Computed values

With RPBE//rev-vdW-DF2, we obtain for the reaction Mo((CH3)3CN)2(N(CH3)2)2* → Mo((CH3)3CN)2(CH3NCH2)(N(CH3)2)* + H* on Mo(321) precovered with 3.0 N(CH3)2 per nm² (in-plane cell area 1.67 nm²) (remark: any barrier to entering the layer is left out; further bonds break past the saddle) a saddle-point energy with respect to the gaseous reactant of 7.52 eV.

With r2SCAN+rVV10//rev-vdW-DF2, we obtain for the elementary step HI_ad → H_ad + I_ad on the Ru(0001) surface in the presence of 9.8 coadsorbed CO per nm² (in-plane cell area 1.02 nm²) (remark: the same calculation in rev-vdW-DF2 missed its lab check on clean surfaces' barriers; any barrier to entering the layer is left out; the saddle is mainly another motion than the bond's breaking) a saddle-point energy with respect to the gaseous reactant of -0.74 eV.

With r2SCAN+rVV10//rev-vdW-DF2, we obtain for the reaction CH3OH* → CH2OH* + H* on Ir(211) precovered with 12.8 F per nm² (1.09 nm² cell) (remark: the same calculation in rev-vdW-DF2 missed its lab check on clean surfaces' barriers; any barrier to entering the layer is left out) a saddle-point energy with respect to the gaseous reactant of -0.95 eV.

Calculations on the reaction Si2H6* → 2 SiH3* on Si-terminated tetragonal WSi2(112) precovered with 9.6 CO per nm² (1.24 nm² cell) with r2SCAN+rVV10//rev-vdW-DF2 (remark: the same calculation in rev-vdW-DF2 missed its lab check on clean surfaces' barriers; the layer has a lower arrangement that the search missed; the saddle has no imaginary mode on a rigid slab; the surface itself rearranges; counts from the reactant's rearranged layer; the top may be too high, as its layer is in a higher form than the reactant's; the search may have missed a lower arrangement of the layer; may include a further rebuilding of the surface; the layer is metastable; DFT didn't follow the whole path) yield a saddle-point energy with respect to the gaseous reactant of 1.42 eV and a transition-state destabilization relative to the clean surface, both energies referenced to the gas (positive = less stable) of 1.31 eV.

Calculations on the dissociation of adsorbed RhCl(PF3)2 into adsorbed Rh(PF3)2 and Cl on B-precovered Rh(211) (11.2 B atoms per nm²) (in-plane cell area 1.78 nm²) with rev-vdW-DF2 (remark: this method missed its lab check on clean surfaces' barriers; the surface itself rearranges; only an estimate, as no saddle converged) yield a saddle-point energy with respect to the gaseous reactant of -3.86 eV.

Calculations on the reaction Ni(tmeda)Cl2* → NiCl2* + tmeda* on Al/Ni-terminated NiAl(110) precovered with 7.3 CH3 per nm² (1.64 nm² cell, tmeda: tetramethylethylenediamine) with RPBE//rev-vdW-DF2 (remark: any barrier to entering the layer is left out; DFT didn't follow the whole path; may be bound too weakly, as this method favours another spin) yield a saddle-point energy with respect to the gaseous reactant of 1.81 eV.